Calculated properties

polar orthorhombic Hf₀.₅Zr₀.₅O₂ (space group Pca2_1) with 12.5% of the cations replaced by Sc and 12.5% by Ta, zero stress, one Hf₁₂Zr₁₂Sc₄Ta₄O₆₄ SQS supercell, coherent switching, oxygen moving across the cation planes, Pbcm pathway by DFT (LDA) (remark: not checked against measurements) → polarization reversal barrier 139.5 meV per formula unit, E_reversed − E_initial (dopants fixed in place) 0.3 meV per formula unit, c-axis spontaneous polarization, half the polarization change on switching 67.0 μC/cm2
wurtzite AlN with Mg on 16.7% of the cation sites and Ta on 8.33% of the cation sites, (0001) film at -1% biaxial strain, one quasi-random Al36Mg8Ta4N48 cell, uniform polarization reversal through the layered hexagonal structure by r2SCAN+rVV10 (remark: not checked against measurements) → polarization reversal barrier 393.5 meV per formula unit, E_reversed − E_initial (dopants fixed in place) 6.6 meV per formula unit, c-axis spontaneous polarization, half the polarization change on switching 132.4 μC/cm2
wz-GaN:Mg,Nb with 8.33% Mg and 4.17% Nb as percentages of all cation sites, stress-free, single Ga₄₂Mg₄Nb₂N₄₈ special quasirandom structure, collective polarization reversal through the hexagonal-BN-like intermediate by r2SCAN+rVV10 (remark: not checked against measurements) → polarization reversal barrier 389.1 meV per formula unit, E_reversed − E_initial (dopants fixed in place) 3.6 meV per formula unit, c-axis spontaneous polarization, half the polarization change on switching 130.6 μC/cm2
yttrium-doped wurtzite Al₀.₇₅Sc₀.₂₅N (8.33% of cation sites), (0001) thin film, -2% epitaxial strain, one Al₃₂Sc₁₂Y₄N₄₈ SQS supercell, lowest unconstrained path found for ferroelectric switching of 48 f.u. by r2SCAN+rVV10 (remark: not checked against measurements) → polarization reversal barrier 69.0 meV per formula unit
polar orthorhombic (Pca21) ZrO2 with Nd on 6.25% of the cation sites and compensating vacancies on 1.56% of the O sites, stress-free, one quasi-random Zr30Nd2O63 cell, lowest unconstrained path found for polarization reversal in 32 formula units by DFT (r2SCAN) (remark: not checked against measurements) → polarization reversal barrier 27.8 meV per formula unit
polar Pca2₁ phase of HfO₂ with 3.12 cat.% Ba and compensating vacancies on 1.56% of O sites, (111) thin film, +2% epitaxial strain, one Hf₃₁BaO₆₃ SQS supercell, lowest unconstrained path found for ferroelectric switching of 32 f.u. by DFT (LDA) (remark: not checked against measurements) → polarization reversal barrier 30.9 meV per formula unit
polar orthorhombic HfO₂ (space group Pca2_1) with 3.12% of the cations replaced by Al and 3.12% by Ta, all stresses relaxed to zero, one SQS model Hf₃₀AlTaO₆₄, homogeneous (not domain-wall) switching with polar and spacer layers swapped by DFT (LDA) (remark: not checked against measurements) → polarization reversal barrier 107.2 meV per formula unit, E_reversed − E_initial (dopants fixed in place) -1.7 meV per formula unit, c-axis spontaneous polarization, half the polarization change on switching 55.0 μC/cm2
polar orthorhombic (Pca21) ZrO2 with Sr on 3.12% of the cation sites and compensating vacancies on 1.56% of the O sites, (111) film at 0% biaxial strain, one quasi-random Zr31SrO63 cell, uniform polarization reversal with the polar and spacer layers swapping roles by r2SCAN+rVV10 (remark: not checked against measurements) → polarization reversal barrier 45.9 meV per formula unit, E_reversed − E_initial (dopants fixed in place) 22.0 meV per formula unit, c-axis spontaneous polarization, half the polarization change on switching 49.0 μC/cm2, OOP spontaneous polarization 28.5 μC/cm2
polar Pca2₁ phase of ZrO₂ with 3.12 cat.% Cd and compensating vacancies on 1.56% of O sites, all stresses relaxed to zero, one SQS model Zr₃₁CdO₆₃, homogeneous (not domain-wall) switching with polar and spacer layers swapped by DFT (LDA) (remark: not checked against measurements) → polarization reversal barrier 40.0 meV per formula unit, E_reversed − E_initial (dopants fixed in place) 18.0 meV per formula unit, c-axis spontaneous polarization, half the polarization change on switching 52.6 μC/cm2
polar orthorhombic (Pca21) Hf0.5Zr0.5O2 with Y on 6.25% of the cation sites, Ce on 3.12% of the cation sites and compensating vacancies on 1.56% of the O sites, stress-free, one quasi-random Zr15Hf14Y2CeO63 cell, uniform polarization reversal through the tetragonal structure by HSE06 on r2SCAN+rVV10 geometries (remark: not checked against measurements) → polarization reversal barrier 43.3 meV per formula unit
polar Pca2₁ phase of ZrO₂ with 3.12 cat.% Ca and compensating vacancies on 1.56% of O sites, biaxially strained (-2%) (001) film, single Zr₃₁CaO₆₃ SQS, coherent polarization reversal through the tetragonal structure by DFT (LDA) (remark: not checked against measurements) → polarization reversal barrier 27.2 meV per formula unit, E_reversed − E_initial (dopants fixed in place) 16.8 meV per formula unit, c-axis spontaneous polarization, half the polarization change on switching 55.2 μC/cm2
polar Pca2₁ phase of ZrO₂ with 3.12 cat.% Ti, no applied stress, one quasirandom Zr₃₁TiO₆₄ supercell, lowest-energy route found for polarity inversion of 32 f.u., path unconstrained by r2SCAN+rVV10 (remark: not checked against measurements; its saddle is one of uniform reversal) → polarization reversal barrier 35.8 meV per formula unit
layer-ordered wurtzite GaN with Sc on 50% of cation sites, all in every second (0001) cation layer, Ga₂₄Sc₂₄N₄₈ cell at zero stress, most favorable ferroelectric switching path found without constraints in 48 formula units by r2SCAN+rVV10 (remark: not checked against measurements) → polarization reversal barrier 69.9 meV per formula unit
gadolinium-doped wurtzite GaN (8.33% of cation sites), no applied stress, one quasirandom Ga₄₄Gd₄N₄₈ supercell, lowest-energy route found for polarity inversion of 48 f.u., path unconstrained by DFT (r2SCAN) (remark: not checked against measurements) → polarization reversal barrier 93.6 meV per formula unit
polar Pca2₁ phase of ZrO₂ with 12.5 cat.% Ti, zero stress, one Zr₂₈Ti₄O₆₄ SQS supercell, coherent switching, oxygen moving across the cation planes, Pbcm pathway by DFT-PBEsol (remark: not checked against measurements) → polarization reversal barrier 104.0 meV per formula unit, E_reversed − E_initial (dopants fixed in place) -0.1 meV per formula unit, c-axis spontaneous polarization, half the polarization change on switching 69.3 μC/cm2
polar Pca2₁ phase of Hf₀.₅Zr₀.₅O₂ with 3.12 cat.% Be and compensating vacancies on 1.56% of O sites, no applied stress, one quasirandom Zr₁₆Hf₁₅BeO₆₃ supercell, lowest-energy route found for polarity inversion of 32 f.u., path unconstrained by DFT (LDA) (remark: not checked against measurements) → polarization reversal barrier 25.0 meV per formula unit
polar orthorhombic (Pca21) Hf0.5Zr0.5O2 with Ga on 6.25% of the cation sites and compensating vacancies on 1.56% of the O sites, (111) film at 0% biaxial strain, one quasi-random Hf15Zr15Ga2O63 cell, uniform polarization reversal through the tetragonal structure by HSE06 on r2SCAN+rVV10 geometries (remark: not checked against measurements; the tetragonal structure is distorted) → polarization reversal barrier 39.7 meV per formula unit
polar Pca2₁ phase of Hf₀.₅Zr₀.₅O₂ with 6.25 cat.% Y and compensating vacancies on 1.56% of O sites, ε = -1% (biaxial), (001) film, Hf₁₅Zr₁₅Y₂O₆₃ SQS supercell, uniform P reversal, oxygen moving across the cation planes via a Pbcm structure by HSE06 on r2SCAN+rVV10 geometries (remark: not checked against measurements) → polarization reversal barrier 173.5 meV per formula unit
magnesium-doped wurtzite ZnO (66.7% of cation sites), biaxially strained (-2%) (0001) film, single Mg₃₂Zn₁₆O₄₈ SQS, coherent polarization reversal through the layered hexagonal phase by DFT-PBEsol (remark: not checked against measurements) → polarization reversal barrier 262.2 meV per formula unit, E_reversed − E_initial (dopants fixed in place) -0.3 meV per formula unit
wz-AlN:Mg,Zr with 16.7% Mg and 16.7% Zr as percentages of all cation sites, stress-free, single Al₃₂Mg₈Zr₈N₄₈ special quasirandom structure, collective polarization reversal through the hexagonal-BN-like intermediate by DFT (LDA) (remark: not checked against measurements) → polarization reversal barrier 74.3 meV per formula unit, E_reversed − E_initial (dopants fixed in place) -6.6 meV per formula unit, c-axis spontaneous polarization, half the polarization change on switching 114.3 μC/cm2
wz-AlN:Zn,Ti with 4.17% Zn and 4.17% Ti as percentages of all cation sites, stress-free, single Al₄₄Zn₂Ti₂N₄₈ special quasirandom structure, collective polarization reversal through the hexagonal-BN-like intermediate by DFT (LDA) (remark: not checked against measurements) → polarization reversal barrier 172.4 meV per formula unit, E_reversed − E_initial (dopants fixed in place) 1.8 meV per formula unit, c-axis spontaneous polarization, half the polarization change on switching 134.4 μC/cm2
wz-AlN:Ca,Ge with 8.33% Ca and 8.33% Ge as percentages of all cation sites, no applied stress, one quasirandom Al₄₀Ca₄Ge₄N₄₈ supercell, lowest-energy route found for polarity inversion of 48 f.u., path unconstrained by DFT (r2SCAN) (remark: not checked against measurements) → polarization reversal barrier 76.3 meV per formula unit
polar Pca2₁ phase of ZrO₂ with 6.25 cat.% Ti, ε = -2% (biaxial), (001) film, Zr₃₀Ti₂O₆₄ SQS supercell, uniform P reversal, oxygen moving across the cation planes via a Pbcm structure by DFT-PBEsol (remark: not checked against measurements) → polarization reversal barrier 103.8 meV per formula unit, E_reversed − E_initial (dopants fixed in place) 0.2 meV per formula unit, c-axis spontaneous polarization, half the polarization change on switching 64.5 μC/cm2
noncentrosymmetric orthorhombic Pca2₁ polymorph of HfO₂, (101) film, equibiaxial strain -3%, lowest known unconstrained path from this search for polarization switching in 32 f.u. by HSE06 on r2SCAN+rVV10 geometries (remark: not checked against measurements; the path passes a structure below both polar states; the saddle is unconfirmed; its saddle is one of uniform reversal) → polarization reversal barrier 5.6 meV per formula unit